Computed values

With SevenNet-l3i5+D3(BJ) (machine-learned potential), we obtain for CsTaN2O8 [C2/m] a bulk modulus of 50 GPa.
With PET-OMAD-S (machine-learned potential), we obtain for Ba2BiBr [R-3m] a bulk modulus of 22 GPa.
Calculations on cubic ZnRu2V [Fm-3m, cubic] with PBEsol yield a bulk modulus of 254 GPa.
Calculations on rhombohedral Ga2B5As2Sb5 [R3m, rhombohedral] with PET-OMat-S (machine-learned potential) yield a bulk modulus of 80 GPa.
With SevenNet-l3i5 (machine-learned potential), we obtain for Cu2InGaSe2Te2 [C2] a bulk modulus of 52 GPa.
Calculations on monoclinic ordered FeAl1.5Ga0.5 [C2, monoclinic] (keeping the Ru2Al3Ga lattice) with r2SCAN yield a bulk modulus of 106 GPa.
Calculations on delta-tantalum nitride [Fm-3m, cubic] with r2SCAN yield a bulk modulus of 353 GPa. In the lab, TaN (phase not stated) shows a bulk modulus of 288 GPa.
With PBEsol, we obtain for LiNbRhGa [F-43m] a bulk modulus of 167 GPa.